DFT results

Formula & Space group & Case & experiment & Method & Remark & Result \\
\hline
double perovskite Ba2TmNbO6 (100) surface & - & outermost layer TmNbO4, subsurface O, from the bulk band edges & - & HSE06 & 4f levels left out & ionization potential (IP) 6.35 eV \\
Mn3Pt (101) surface & I4/mmm, No. 139 & outermost layer Mn, subsurface Mn and Pt & - & r2SCAN & - & work function 3.68 eV \\
BaAl4S7 & Pmn2_1, No. 31 & Al self-interstitial & - & DD-RSH-CAM & further charges may be stable & E(+2/+3) - E_VBM 1.54 eV; E_CBM - E(+2/+3) 3.38 eV; E(+1/+2) - E_VBM 2.44 eV; E_CBM - E(+1/+2) 2.49 eV \\
MgCuAs (001) surface & P4/nmm, No. 129 & outermost layer Mg, subsurface As & - & r2SCAN & - & surface relaxation Δz of the outer Mg atoms (relative to the slab center, outward positive) -0.14 Å \\
C28H24CoN4O10 & P-1 & (101) surface, ending in HO (out of CH2O) over C (out of C2ON), N (out of H2ON), H (out of H3O), C and CH2 and, on the other side, ending in H over H2O (out of H3O), H2O (out of H2ON), CON (out of C2ON), C, CH (out of CH2O) and C & - & r²SCAN+rVV10 & - & average surface formation energy 0.20 J/m2; mean tensile surface stress τ (in-plane average) -0.1 N/m \\
GdFe2Si2 & I4/mmm & (103) surface, ending in Fe over Si & - & r2SCAN & - & local magnetic moment of the topmost Fe atoms 2.55 μ_B; local magnetic moment of the topmost Gd atoms 7.10 μ_B \\
Cu4TiSe4 (101) surface & I-42m, No. 121 & outermost layer a half-occupied layer of Cu, subsurface Se, Cu, Se and CuTi & - & r2SCAN & - & surface relaxation Δz of the outer Cu atoms (relative to the slab center, outward positive) -0.24 Å \\
Ag2SnTeSe2 & Cmc2_1, No. 36 & H interstitial & - & r²SCAN+rVV10 with HSE06 band edges & - & E(−1/+1) - E_VBM 0.62 eV; E_CBM - E(−1/+1) 0.13 eV \\
SrB4O7 & Pmn2_1, No. 31 & - & formation enthalpy = -3332.6 kJ/mol (orthorhombic, 298 K) & r2SCAN & - & formation energy per atom -2.82 eV atom⁻¹ \\
Sr2NF & Fd-3m, No. 227 & H interstitial & - & r²SCAN with HSE06 band edges & - & E(−1/+1) - E_VBM 1.44 eV; E_CBM - E(−1/+1) 1.01 eV \\
BaSrMgSi2O7 & P21 & Li on Sr's site, in the growth that favours it most & - & r²SCAN with HSE06 band edges & further charges may be stable & formation energy (E_F = E_g/2) 0.77 eV \\
Li2TaNbO6 & R3, No. 146 & O-site F, 9b site (0.05, 0.34, 0.78) & - & HSE06 & further charges may be stable & photoluminescence linewidth at 300 K for recombination of a valence-band hole with the defect in charge state 0 0.60 eV \\
WMoC (W fraction 0.733) & P-6m2, No. 187 & random alloy & - & r2SCAN & - & mixing enthalpy 0.9 meV/atom; Ω (regular solution model) 0.009 eV per shared site; volumetric mass density 13.77 g/cm³; excess volume relative to Vegard's law 0.0 % \\
ZrGeTe4 & Cmc21 & N on Te's site, site 4a at 0 0.22 0.42 & - & HSE06 & - & E(−1/0) - E_VBM 0.02 eV; E_CBM - E(−1/0) 0.72 eV \\
cubic In2O3 & - & In-site Sn & - & HSE06 & shallow levels aren't counted & only thermodynamically stable charge state 1 e \\
K3Al2As3 & P21/m & Mn on Al's site & - & r²SCAN+rVV10 with HSE06 band edges & - & E(0/+1) - E_VBM 0.20 eV; E_CBM - E(0/+1) 1.89 eV \\
BaMn3(PO4)3 & Imma, No. 74 & - & - & r²SCAN+U & - & net spin moment 0.74 μ_B/atom \\
AlTaO4 & C2/m, No. 12 & Al-site Mg & - & r²SCAN with HSE06 band edges & - & E(−1/0) - E_VBM 1.23 eV; E_CBM - E(−1/0) 4.51 eV \\
2H-YCuO2 & P6_3/mmc, No. 194 & Cu-site Mg & - & r²SCAN with HSE06 band edges & - & unpaired electron number in the q = +1 state 0.00; unpaired electron number in the q = 0 state 1; unpaired electron number in the q = -1 state 0.00; unpaired electron number in the q = -3 state 0.00 \\
PrNi2Ge2 (001) surface & I4/mmm, No. 139 & outermost layer Pr, subsurface Ge & - & r2SCAN & - & work function 2.48 eV \\
ordered ZnSe0.75S0.25 & P-43m, No. 215 & Se-on-Zn antisite, under the most favorable growth conditions for the defect & - & r²SCAN with HSE06 band edges & further charges may be stable & formation energy (E_F = E_g/2) 1.80 eV \\
Tm6FeSb2 (11-20) surface & P-62m, No. 189 & outermost layer 2 Tm, subsurface FeSb2 and, on the other side, outermost layer Tm, subsurface 2 Tm & - & r²SCAN+rVV10 & - & average surface formation energy 1.19 J/m2; mean tensile surface stress τ (in-plane average) 1.1 N/m \\
YMgAg (11-21) surface & P-62m, No. 189 & outermost layer MgAg, subsurface Y & - & r2SCAN & - & work function 3.74 eV \\
Ag2O3 & Fdd2, No. 43 & O vacancy defect, 16b (0.02, 0.33, 0.12), μ_i set by the competing phases the host would decompose into & - & r²SCAN with HSE06 band edges & further charges may be stable & formation energy at the VBM for charge state +2 -1.37 eV; formation energy at the VBM for charge state +1 -0.47 eV \\